First-principles data

Compound & Symmetry & System & Method & Remark & Ionization potential (IP) [eV] \\
\hline
Rb₂LiVS₄ (rubidium lithium vanadium sulfide) & Fddd, No. 70 & (010) slab, 9.8 Å thick layer & DFT-LDA & - & 4.94 \\
tetragonal scheelite NbLuO₄ & - & (001) slab, 5.4 Å thick layer & DFT (PBEsol) & - & 7.37 \\
ordered PbSe₀.₆Te₀.₄ & Immm, No. 71 & (010) slab, 6.3 Å thick layer & DFT (PBEsol) & - & 4.33 \\
ordered Li₃As₀.₅Sb₀.₅ & P6̄m2, No. 187 & (112̄0) slab, 9.0 Å thick layer & r2SCAN meta-GGA & - & 4.09 \\
ordered Ga₀.₅Al₀.₅P & P2₁/m, No. 11 & (001) slab, 19.3 Å thick layer & HSE06 hybrid DFT & - & 5.17 \\
W₃S₄Te₂ & Cm, No. 8 & 2D sheet, 1L & HSE06+D3(BJ) & doubtful & 5.01 \\
Sr₃Cd₂P₄ (strontium cadmium phosphide) & C2/m, No. 12 & (010) slab, 6.4 Å thick layer & r2SCAN meta-GGA & doubtful: the cells may differ in a second way, such as a distortion that only some of them made, so their differences needn't come from the stated change & 3.29 \\
Hg₃S₂Se & Cc, No. 9 & (010) slab, 19.0 Å thick layer & r2SCAN+D3(BJ)-ATM & - & 5.61 \\
ordered Mg₀.₅Hg₀.₅I & - & (112̄0) surface slab, approximately 8 Å thick, indexed in the ordered unit cell, with Cl on the outermost I sites & HSE06+D3(BJ) & - & 5.38 \\
Na₄SnSe₄ (sodium tin selenide) & P4̄2₁c, No. 114 & (001) slab, 14.5 Å thick layer & HSE12 & - & 6.49 \\
In4AlP3Sb2 & I-4m2 & (100) surface, 6.4 Å film & AM05 & - & 4.49 \\
KVCl₆ (potassium vanadium chloride) & F4̄3m, No. 216 & (110) slab, 13.6 Å thick layer & HISS & - & 8.72 \\